interstitial oxygen impurity at the Σ5 (310)[001] symmetric tilt grain boundary of CsCl-type RhAl (one solute per 0.84 nm² of boundary area) was studied in RPBE (remark: not checked against measurements), where its most negative segregation energy from an interstitial site in bulk RhAl (negative if segregation is favoured) equals -2.69 eV.